Calculated properties

Ta4AlGe (space group I422, No. 97), Ge-site As (As_Ge), substituted fraction x = 1/4; HSE06; density of states within about 0.4 eV of the Fermi level: 0.459 states/eV per atom
triiron silicide (Fe3Si) (space group Fm-3m, No. 225), Fe-site Pb (Pb_Fe) (next to 4 Fe and 4 Si), substituted fraction x = 1/24; PBEsol; density of states within about 0.4 eV of the Fermi level: 0.840 states/eV per atom; spin polarisation near the Fermi level: 7.47 %; net spin moment of the cell: 37.33 μB; largest spin moment on one atom: 2.540 μB
Fe2RuIr8 (space group C2/m); HSE06 (remark: not the ground state); density of states within about 0.4 eV of the Fermi level: 0.571 states/eV per atom; spin polarisation near the Fermi level: -4.54 %; largest spin moment on one atom: 3.476 μB
FeCoPt4Ni6 (space group Immm, No. 71); PBEsol; density of states within about 0.4 eV of the Fermi level: 1.198 states/eV per atom; spin polarisation near the Fermi level: -48.16 %; largest spin moment on one atom: 2.971 μB; energy of mixing from FePt5Ni6 and FeCo5Ni6 in the Immm structure: -14.53 meV/atom
Sc4AuGa3 (space group P4/mmm, No. 123), Au-site Pt (Pt_Au), substituted fraction x = 1/4; r²SCAN+SOC; density of states within about 0.4 eV of the Fermi level: 0.573 states/eV per atom
IrNi7GeSi7 (space group Pm, No. 6); HSE06; density of states within about 0.4 eV of the Fermi level: 0.194 states/eV per atom
BaMgAuSiGe (space group C222_1, No. 20); LDA; density of states within about 0.4 eV of the Fermi level: 0.290 states/eV per atom
ordered Sn0.25Si0.75 (space group P3m1, No. 156), Sn-site As (As_Sn) (site 2 of 2), substituted fraction x = 1/8; HSE06; density of states within about 0.4 eV of the Fermi level: 0.139 states/eV per atom